Calculated properties

## tetragonal C4 Ca1 Cr4 [#87], (100) facet
DFT (r2SCAN) results
work function: 2.64 eV

## FeGa2F9 [P-3m1]
r²SCAN+rVV10 results
largest atomic moment: 4.05 μB
magnetisation: 0.00 T
lead of parallel spins over the best other order: -8 meV per magnetic atom

## B2 RhAl
RPA on RPBE's orbitals, for r²SCAN's lowest face results
surface energy by the RPA: 2.16 J/m²

## monoclinic Al2 O4 Sr1 [#5]
DFT (r2SCAN) results
static permittivity: 10.6

## tetragonal Cd1 Hg1 Mg2 Se4 [#121]
hybrid DFT (HSE06) results
calculated least direct gap: 1.94 eV

## orthorhombic Cu2 Ti1 [#63], (001) facet
DFT (r2SCAN) results
surface energy: 1.81 J/m²

## Sc2AgSe [Cmcm]
DFT (r2SCAN) results
energy of formation: -1.01 eV per atom

## tetragonal Ga8 Pd1 Sc2 [#123], (112) facet
DFT (r2SCAN) results
surface energy: 0.95 J/m²

## Ca3Hg2Se5 [I-4m2]
r²SCAN+rVV10 results
density: 4.70 g/cm³
energy above competing phases: 237 meV/atom
cohesive energy: 3.42 eV/atom

## Sb2Si3O9 [P63/m], P on Si's site
the study of a defect in HSE06 (with r²SCAN+rVV10's lattice and size correction) results
defect's acceptor level by HSE06, above the valence-band top: 4.11 eV
defect's deepest level by HSE06, from the nearer band edge: 1.45 eV
dopant donor level below the conduction-band bottom, by HSE06: 1.45 eV

## trigonal Cu2 Rh3 Sb1 [#164]
DFT (r2SCAN) results
adsorption energy of H by r2SCAN: -0.79 eV

## triclinic In1 O48 Ru15 Y16 [#2]
DFT (r2SCAN) results
largest atomic moment: 0.61 μB
magnetisation: 0.01 T
lead of parallel spins over the best other order: -8 meV per magnetic atom

## trigonal Ca1 Hf2 N3 [#164]
DFT (r2SCAN) results
net moment: 0.00 μB per atom

## rhombohedral Ca2 I2 Se1 [#166]
HSE06+D3 results
volume: 32.2 Å³ per atom

## cubic LaTiO3, (110) facet
r²SCAN+rVV10 results
work function: 2.88 eV

## VO(AsO4) [P21/c]
the study of doping limits (r²SCAN+rVV10, against HSE06's band edges) results
n-type doping limit below the conduction-band bottom: -0.55 eV
p-type doping limit above the valence-band top: 1.68 eV